Computed values

| Formula | Symmetry | Functional | Formation energy [eV per atom] |
|---|---|---|---|
| Pd2Se2S | #36 | r²SCAN+rVV10 | -0.2 |